First-principles data

Calculations on AlBiBr6 [R-3] with LDA yield a calculated minimum direct band gap of 2.568 eV.